First-principles data

- Hf2Ti2SnS10, Te substituting for S (next to 1 Sn and 2 Ti) in a sheet, 1 in 30: TM calculated widest band gap in the vicinity of the Fermi level 0.638 eV, calculated gap between the highest occupied and lowest unoccupied levels 0.638 eV
- triclinic H8Mn4P4SO19 in P1: r2SCANh (remark: not the ground state) calculated widest band gap in the vicinity of the Fermi level 2.095 eV, calculated gap between the highest occupied and lowest unoccupied levels 2.095 eV, largest local magnetic moment (spin contribution) 3.836 μB
- monoclinic Sn3PtS5Se3 in Pm, tellurium incorporated on the sulfur sublattice (TeS) (site 1 of 5), substitution level 1/10: DD-RSH-CAM calculated widest band gap in the vicinity of the Fermi level 1.394 eV, calculated gap between the highest occupied and lowest unoccupied levels 1.394 eV
- InAl3N4 in P21, P substituting for N (site 1 of 4), 1 in 16: evGW0@r2SCAN calculated widest band gap in the vicinity of the Fermi level 3.807 eV, calculated gap between the highest occupied and lowest unoccupied levels 3.807 eV